Simulation summary

Formula; System; Method; Remark; Core-level Zn 2p binding-energy shift (relative to its element's mean in the defect-free film) [eV]
amorphous form of InGaZnO₄; "Zn atom (with a share of the trapped electrons; neighbours O at 2.05, 2.07 and 2.09 Å; nearest metal Ga at 2.49 Å; 3.54 Å from the defect) at an O vacancy (charge 0; the missing O was bonded to 2 Ga and 1 Zn; nearest metals Ga at 2.3 Å, Zn at 2.7 Å, Ga at 3.1 Å, Ga at 3.2 Å and Zn at 3.5 Å)"; LAK ΔSCF on r²SCAN geometries; "not checked against measurements; a learned potential made the glass; includes a lasting rearrangement of the glass"; 0.10